compound, symmetry, theory, optical absorption edge at 1 μm⁻¹ (direct transitions only) [eV], calculated absorption edge offset above Eg [eV], optical absorption edge at 10 μm⁻¹ (direct transitions only) [eV], coefficient of direct absorption for 589 nm light [per μm], photovoltaic efficiency limit of a 0.5 μm film from direct optical transitions [%]
SrCuCr2O8, No. 2, r2SCAN shifted to the HSE06 gap, 3.22, 0.06, 4.27, 0.00, 1.9
CsCdHSe2, No. 67, r2SCAN+rVV10 shifted to the HSE06 gap, 3.09, 0.15, 3.83, 0.00, 3.6
C15H16O4S, P-1, r2SCAN+rVV10 shifted to the HSE06 gap, 4.07, 0.03, 4.69, 0.00, 0.0
Sr(HF2)F, P21/c, r2SCAN shifted to the HSE06 gap, 9.04, 0.12, 10.24, 0.00, 0.0
Rb2EuGaSi4O12, C2/c, r2SCAN shifted to the HSE06 gap, 3.65, 0.00, 9.30, 0.00, 0.2
LiPuSnCl6, No. 163, r2SCAN+rVV10 shifted to the HSE06 gap, 3.54, 0.24, 5.28, 0.00, 0.9
NaPbMoF6, No. 163, r2SCAN+U shifted to the HSE06 gap, 4.06, 0.22, 6.08, 0.00, 0.0
Zn2Ti2SnO7, No. 63, r2SCAN shifted to the HSE06 gap, 3.69, 0.17, 4.16, 0.00, 0.5